Computed values

Formula; Symmetry; Functional; Remark; Alloy formation enthalpy from the P4/mmm parent compounds Y3PdAg2 and Y3PtAg2 [meV atom⁻¹]
tetragonal Y6PdPtAg4; I4/mmm, #139; AM05; doubtful: it includes the strain energy of another functional's geometry; -2.343